## aqueous-phase oxidation of SiF3-SiH3 (a model cluster for silicon) by HO2⁻ at the Si-Si bond, 3 further explicit waters, etchant at 1 mol/L, an alternative to the lowest path found, multistep oxidation
ωB97M-V/C-PCM//B3LYP-D4 results
remark: this method missed its lab check
Gibbs free energy of activation ΔG‡ at 25 °C for the greatest climb from the reactants or any previously reached minimum: 70.3 kJ/mol

## Si-O scission by H3PO4(aq) in Si(OH)3-OSn(OH)3 (Sn silicate cluster), 3 further explicit waters, etchant at 1 mol/L, an alternative to the lowest path found, associative path
ωB97M-V/SMD//B3LYP-D4 results
remark: this method missed its lab check; the metal has fewer neighbors than in many solids, so may react far more easily than its film; the metal may hold too few waters; forms with a further bridge, which can be much lower, were left out
Gibbs free energy of activation ΔG‡ at 25 °C for the greatest climb from the reactants or any previously reached minimum: 56.9 kJ/mol

## aqueous cleavage of the Si-H bond of Si(OSiH3)3-H (a cluster model of silicon's native oxide) by water (helped by HF), 3 further explicit waters, etchant at 1 mol/L, associative path
ωB97M-V/C-PCM//B3LYP-D4 results
remark: this method missed its lab check
Gibbs free energy of activation ΔG‡ at 25 °C for the greatest climb from the reactants or any previously reached minimum: 129.9 kJ/mol
log10 of the pseudo-first-order Eyring rate constant per bond in s⁻¹ at 25 °C and 1 mol/L etchant: -10.0

## reaction of the HF2⁻ anion with SiH(GeH3)F–GeH3 (model compound for SiGe) that cleaves the Si–Ge linkage in water, 3 further explicit waters, etchant at 1 mol/L, associative path
ωB97M-V/SMD//B3LYP-D4 results
remark: this method missed its lab check; rough, as its top isn't a saddle; B3LYP-D4 and ωB97M-V disagree, so the saddle may be misplaced; ωB97M-V's barriers for Ge and SiGe are far above those from measured etch rates
Gibbs free energy of activation ΔG‡ at 25 °C for the greatest climb from the reactants or any previously reached minimum: 46.0 kJ/mol
log10 of the pseudo-first-order Eyring rate constant per bond in s⁻¹ at 25 °C and 1 mol/L etchant: 4.7
log10 k_Eyring (second order, per bond, k in L mol⁻¹ s⁻¹, dilute limit, 25 °C): 4.7

## wet-etch step in which HF in water breaks the Ge-H bond of Ge(OH)3-H, 3 further explicit waters, etchant at 1 mol/L, associative path
PBE0-D3(BJ)/SMD//B3LYP-D4 results
remark: this method missed its lab check; ωB97M-V's barriers for Ge and SiGe are far above those from measured etch rates
Gibbs free energy of activation ΔG‡ at 25 °C for the greatest climb from the reactants or any previously reached minimum: 115.9 kJ/mol
log10 of the pseudo-first-order Eyring rate constant per bond in s⁻¹ at 25 °C and 1 mol/L etchant: -7.5

## HCl-mediated V–O bond scission in the V2O5 model cluster VO(OH)2-OVO(OH)2 in water, 3 further explicit waters, etchant at 1 mol/L, its parts already together, an alternative to the lowest path found, a path on which the metal first binds the new group
ωB97M-V/SMD//B3LYP-D4 results
remark: this method missed its lab check; the metal has fewer neighbors than in many solids, so may react far more easily than its film; the metal may hold too few waters; ωB97M-V's barriers on metals are below measured ones; forms with a further bridge, which can be much lower, were left out
Gibbs free energy of activation ΔG‡ at 25 °C for the greatest climb from the reactants or any previously reached minimum: 62.6 kJ/mol

## reaction of the OH⁻ anion with Ge(GeH3)(SiH3)(OH)–SiH3 (model compound for SiGe) that cleaves the Ge–Si linkage in water, 3 further explicit waters, etchant at 1 mol/L, associative path
ωB97M-V/SMD//B3LYP-D4 results
remark: this method missed its lab check; ωB97M-V's barriers for Ge and SiGe are far above those from measured etch rates
Gibbs free energy of activation ΔG‡ at 25 °C for the greatest climb from the reactants or any previously reached minimum: 88.3 kJ/mol
log10 of the pseudo-first-order Eyring rate constant per bond in s⁻¹ at 25 °C and 1 mol/L etchant: -2.7
log10 k_Eyring (second order, per bond, k in L mol⁻¹ s⁻¹, dilute limit, 25 °C): -2.7

## the aqueous cleavage of the Si-Ge bond of Si(GeH3)(OH)2-GeH3 (a cluster model of SiGe) by OH⁻ with N(CH3)4⁺, 3 further explicit waters, etchant at 1 mol/L, its parts already together, associative path
ωB97M-V/C-PCM//B3LYP-D4 results
remark: this method missed its lab check; ωB97M-V's barriers for Ge and SiGe are far above those from measured etch rates
Gibbs free energy of activation ΔG‡ at 25 °C for the greatest climb from the reactants or any previously reached minimum: 53.4 kJ/mol
lg(k/s⁻¹) per bond from Eyring theory at 25 °C and c(preassociated etchant) = 1 mol/L: 3.4

## acidic hydrolysis of SiH2(SiH3)–Cl (a cluster model for Si after halogen-based etching) at its Si–Cl bond by H3O⁺ in water, 3 further explicit waters, etchant at 1 mol/L, associative path
ωB97M-V/C-PCM//B3LYP-D4 results
remark: this method missed its lab check; probably too high, as the hydronium must stay beside the bond
Gibbs free energy of activation ΔG‡ at 25 °C for the greatest climb from the reactants or any previously reached minimum: 80.5 kJ/mol
log10 of the pseudo-first-order Eyring rate constant per bond in s⁻¹ at 25 °C and 1 mol/L etchant: -1.3

## aqueous cleavage of the Si-N bond of Si(NH2)2(OH)-NHSiH3 (a cluster model of silicon nitride) by water (helped by acetic acid), 3 further explicit waters, etchant at 1 mol/L, an alternative to the lowest path found, associative path
LC-ωPBE-D3(BJ)/SMD//B3LYP-D4 results
remark: this method missed its lab check; ωB97M-V's Si-N barriers are far below those from measured etch rates
Gibbs free energy of activation ΔG‡ at 25 °C for the greatest climb from the reactants or any previously reached minimum: 59.8 kJ/mol

## the aqueous oxidation of the Ge-Si bond of Ge(SiH3)(OH)2-SiH3 (a cluster model of SiGe) by H2O2, 3 further explicit waters, etchant at 1 mol/L, multistep oxidation
ωB97M-V/SMD//B3LYP-D4 results
remark: this method missed its lab check; ωB97M-V's barriers for Ge and SiGe are far above those from measured etch rates
Gibbs free energy of activation ΔG‡ at 25 °C for the greatest climb from the reactants or any previously reached minimum: 84.9 kJ/mol
log10 of the pseudo-first-order Eyring rate constant per bond in s⁻¹ at 25 °C and 1 mol/L etchant: -2.1
log10 k_Eyring (second order, per bond, k in L mol⁻¹ s⁻¹, dilute limit, 25 °C): -2.1

## aqueous cleavage of the Hf-O bond of Hf(OH)3-OZr(OH)3 (a cluster model of doped or mixed HfO2) by F⁻, 3 further explicit waters, etchant at 1 mol/L, an alternative to the lowest path found, a path on which the metal first binds the new group
LC-ωPBE-D3(BJ)/SMD//B3LYP-D4 results
remark: this method missed its lab check; the metal has fewer neighbors than in many solids, so may react far more easily than its film; the metal may hold too few waters; ωB97M-V's barriers on metals are below measured ones; forms with a further bridge, which can be much lower, were left out
Gibbs free energy of activation ΔG‡ at 25 °C for the greatest climb from the reactants or any previously reached minimum: 59.7 kJ/mol

## aqueous cleavage of the Ga-O bond of Ga(OH)2(H2O)-OZn(OH)(H2O)2 (a cluster model of an oxide of In, Ga, Zn or Sn, such as IGZO or ITO) by F⁻, 3 further explicit waters, etchant at 1 mol/L, a path on which the metal first binds the new group
LC-ωPBE-D3(BJ)/SMD//B3LYP-D4 results
remark: this method missed its lab check; the metal has fewer neighbors than in many solids, so may react far more easily than its film; the metal may hold too few waters; ωB97M-V's barriers on metals are below measured ones; forms with a further bridge, which can be much lower, were left out
Gibbs free energy of activation ΔG‡ at 25 °C for the greatest climb from the reactants or any previously reached minimum: 34.4 kJ/mol
log10 of the pseudo-first-order Eyring rate constant per bond in s⁻¹ at 25 °C and 1 mol/L etchant: 6.8

## aqueous-phase Y–O bond scission by HF + H3O⁺ in the Y2O3 model cluster YF2(H2O)-OY(OH)2(H2O), 3 further explicit waters, etchant at 1 mol/L, its parts already together, a path on which the metal first binds the new group
ωB97M-V/SMD//B3LYP-D4 results
remark: this method missed its lab check; the metal has fewer neighbors than in many solids, so may react far more easily than its film; the metal may hold too few waters; ωB97M-V's barriers on metals are below measured ones; forms with a further bridge, which can be much lower, were left out
Gibbs free energy of activation ΔG‡ at 25 °C for the greatest climb from the reactants or any previously reached minimum: 42.4 kJ/mol
lg(k/s⁻¹) per bond from Eyring theory at 25 °C and c(preassociated etchant) = 1 mol/L: 5.4

## hydrolytic Si–N scission by H3O⁺(aq) in SiH3-NHSiH3 (H-rich nitride/polysilazane cluster model), 3 further explicit waters, etchant at 1 mol/L, an alternative to the lowest path found, associative path
DLPNO-CCSD(T)/CBS//B3LYP-D4 plus ωB97M-V/SMD solvation results
remark: this method missed its lab check; rough, as a constrained structure stands in for a saddle; ωB97M-V's Si-N barriers are far below those from measured etch rates
Gibbs free energy of activation ΔG‡ at 25 °C for the greatest climb from the reactants or any previously reached minimum: 36.1 kJ/mol

## the aqueous oxidation of the Si-H bond of Si(GeH3)F2-H (a cluster model of SiGe) by peracetic acid, 3 further explicit waters, etchant at 1 mol/L, multistep oxidation
ωB97M-V/C-PCM//B3LYP-D4 results
remark: this method missed its lab check
Gibbs free energy of activation ΔG‡ at 25 °C for the greatest climb from the reactants or any previously reached minimum: 90.1 kJ/mol
log10 of the pseudo-first-order Eyring rate constant per bond in s⁻¹ at 25 °C and 1 mol/L etchant: -3.0

## aqueous Si(OSiH3)3-OSiH3 + F⁻ reaction (Si–O cleavage, SiO2 cluster model), 3 further explicit waters, etchant at 1 mol/L, associative path
LC-ωPBE-D3(BJ)/SMD//B3LYP-D4 results
remark: this method missed its lab check
Gibbs free energy of activation ΔG‡ at 25 °C for the greatest climb from the reactants or any previously reached minimum: 89.7 kJ/mol
log10 of the pseudo-first-order Eyring rate constant per bond in s⁻¹ at 25 °C and 1 mol/L etchant: -2.9

## the aqueous cleavage of the Ta-O bond of TaO(OH)2-OTaO(OH)2 (a cluster model of Ta2O5) by HCl, 3 further explicit waters, etchant at 1 mol/L, its parts already together, an alternative to the lowest path found, a path on which the metal first binds the new group
LC-ωPBE-D3(BJ)/SMD//B3LYP-D4 results
remark: this method missed its lab check; rough, as a constrained structure stands in for a saddle; the metal has fewer neighbors than in many solids, so may react far more easily than its film; the metal may hold too few waters; ωB97M-V's barriers on metals are below measured ones; forms with a further bridge, which can be much lower, were left out
Gibbs free energy of activation ΔG‡ at 25 °C for the greatest climb from the reactants or any previously reached minimum: 41.9 kJ/mol

## Si–N bond cleavage by F⁻ in the silicon nitride cluster model Si(NH2)2F-NHSiH3 in aqueous solution, 2 further explicit waters, etchant at 1 mol/L, a second alternative to the lowest path found, associative path
ωB97M-V/C-PCM//B3LYP-D4 results
remark: this method missed its lab check; ωB97M-V's Si-N barriers are far below those from measured etch rates
Gibbs free energy of activation ΔG‡ at 25 °C for the greatest climb from the reactants or any previously reached minimum: 72.8 kJ/mol

## the aqueous cleavage of the Si-H bond of Si(OH)F2-H by water, 3 further explicit waters, in pure water, an alternative to the lowest path found, associative path
r2SCAN-D4/SMD//B3LYP-D4 results
remark: this method missed its lab check
Gibbs free energy of activation ΔG‡ at 25 °C for the greatest climb from the reactants or any previously reached minimum: 56.4 kJ/mol

## aqueous cleavage of the Si-H bond of Si(OSiH3)(SiH3)(OH)-H (a cluster model of silicon with oxygen) by HF, 3 further explicit waters, etchant at 1 mol/L, associative path
LC-ωPBE-D3(BJ)/SMD//B3LYP-D4 results
remark: this method missed its lab check
Gibbs free energy of activation ΔG‡ at 25 °C for the greatest climb from the reactants or any previously reached minimum: 74.2 kJ/mol
log10 of the pseudo-first-order Eyring rate constant per bond in s⁻¹ at 25 °C and 1 mol/L etchant: -0.2

## hydrolytic cleavage of the silicon–germanium bond of the SiGe model compound SiH2(OH)-GeH3 by H2O in an aqueous medium, 3 further explicit waters, in pure water, associative path
ωB97M-V/C-PCM//B3LYP-D4 results
remark: this method missed its lab check; ωB97M-V's barriers for Ge and SiGe are far above those from measured etch rates
Gibbs free energy of activation ΔG‡ at 25 °C for the greatest climb from the reactants or any previously reached minimum: 97.6 kJ/mol
log10 of the reaction rate per bond in 1/s from the Eyring equation for pure water at 25 °C: -4.3

## breaking of the germanium–germanium bond in Ge(GeH3)(OH)2-GeH3 (a molecular model of germanium) by the OH⁻ anion with the N(CH3)4⁺ cation in water, 3 further explicit waters, etchant at 1 mol/L, its parts already together, associative path
PBE0-D3(BJ)/SMD//B3LYP-D4 results
remark: this method missed its lab check; ωB97M-V's barriers for Ge and SiGe are far above those from measured etch rates
Gibbs free energy of activation ΔG‡ at 25 °C for the greatest climb from the reactants or any previously reached minimum: 61.4 kJ/mol
lg(k/s⁻¹) per bond from Eyring theory at 25 °C and c(preassociated etchant) = 1 mol/L: 2.0

## the aqueous cleavage of the Si-N bond of Si(NH2)3-N(SiH3)2 (a cluster model of silicon nitride) by HF with H3O⁺, 3 further explicit waters, etchant at 1 mol/L, its parts already together, associative path
DLPNO-CCSD(T)/CBS//B3LYP-D4 plus ωB97M-V/SMD solvation results
remark: this method missed its lab check; probably overstates the barrier, as another protonated group would leave first; ωB97M-V's Si-N barriers are far below those from measured etch rates
Gibbs free energy of activation ΔG‡ at 25 °C for the greatest climb from the reactants or any previously reached minimum: 89.4 kJ/mol
lg(k/s⁻¹) per bond from Eyring theory at 25 °C and c(preassociated etchant) = 1 mol/L: -2.9